DFT results

* (101) La2GeS surface (space group I4_1/amd, no. 141): DFT-r2SCAN surface energy 0.87 J/m2
* (102) MnFe2Co3 surface (space group P4/mmm, no. 123): DFT-r2SCAN surface energy 2.79 J/m2
* (310) Ga4SbAs3 surface (space group P-43m, no. 215): r2SCAN+rVV10 surface energy 0.90 J/m2
* (010) Ta3NbB surface (space group Cmcm, no. 63): r2SCAN+rVV10 surface energy 2.98 J/m2
* (0001) Sc2CBr2 surface (space group R-3m, no. 166): r2SCAN+rVV10 surface energy 0.14 J/m2
* (021) Sr7In3N2 surface (space group Cmmm, no. 65): DFT-PBEsol surface energy 0.59 J/m2
* (11-22) NbBe2 surface (space group P6_3/mmc, no. 194): r2SCAN+rVV10 surface energy 2.84 J/m2
* (120) HgZn3Se4 surface (space group Pmn2_1, no. 31): DFT-r2SCAN surface energy 0.29 J/m2
* (101) MnAlSbO5 surface (space group Pbam, no. 55): r2SCAN+U surface energy 0.73 J/m2
* Sc3Cu (space group Pnma), (101) surface: DFT-r2SCAN surface energy 1.52 J/m2
* (103) Pb2OSe surface (space group P4/nmm, no. 129): DFT-r2SCAN (remark: perhaps lowered by a distortion) surface energy 0.18 J/m2
* HfSi (hafnium monosilicide) (space group Cmcm, no. 63), (010) slab: DFT-r2SCAN surface energy 1.83 J/m2
* Th2Zn2Te (space group R-3m), (01-15) surface: r2SCAN+rVV10 surface energy 1.19 J/m2
* (111) Sr2RuTaO6 surface (space group P4/mmm, no. 123): DFT-r2SCAN surface energy 1.25 J/m2
* (110) Ba4BiAsO surface (space group I4mm, no. 107): r2SCAN+rVV10 surface energy 0.56 J/m2
* KBO2 (potassium metaborate) (space group R-3c, no. 167), (0001) slab: r2SCAN+rVV10 surface energy 0.43 J/m2
* (110) CaNiGe2 surface (space group Cmcm, no. 63), without spin polarization: DFT-r2SCAN surface energy 0.94 J/m2
* (221) Heusler Co2TiSn surface (space group Fm-3m, no. 225): DFT-r2SCAN surface energy 2.28 J/m2
* HgSO4 (mercuric sulfate) (space group Pmn2_1, no. 31), (100) slab: DFT-r2SCAN surface energy 0.35 J/m2
* Nb3B3C (space group Cmcm), (010) surface: r2SCAN+rVV10 surface energy 2.63 J/m2
* (01-12) Lu3Fe7Co2 surface (space group R-3m, no. 166): DFT-r2SCAN surface energy 1.98 J/m2
* (111) Ca6TiO8 surface (space group Fm-3m, no. 225): DFT-r2SCAN surface energy 1.62 J/m2
* (0001) In3Se2 surface (space group R-3m, no. 166): r2SCAN+rVV10 surface energy 0.16 J/m2
* (001) Mn2CrO4 surface (space group C2/c, no. 15): DFT-r2SCAN (remark: may be polar) surface energy 1.34 J/m2
* (110) CaSc2Te4 surface (space group P2/m, no. 10): DFT-r2SCAN surface energy 0.44 J/m2
* (211) YNiC2 surface (space group Amm2, no. 38), without spin polarization: DFT-r2SCAN surface energy 1.77 J/m2
* (211) fluorite-type PtSn2 surface (space group Fm-3m, no. 225): DFT-r2SCAN surface energy 0.72 J/m2
* (103) Hg2GeSe4 surface (space group I-4, no. 82): r2SCAN+rVV10 surface energy 0.48 J/m2
* (102) CdZnGe2P4 surface (space group I-4, no. 82): DFT-r2SCAN surface energy 0.82 J/m2
* (010) LiGe2N3 surface (space group Cmc2_1, no. 36): DFT-r2SCAN surface energy 1.65 J/m2
* (101) Ba2Ti3O8 surface (space group P4bm, no. 100): DFT-r2SCAN surface energy 0.77 J/m2
* (123) Li2ZnSiS4 surface (space group I-4, no. 82): r2SCAN+rVV10 (remark: perhaps lowered by a distortion) surface energy 0.73 J/m2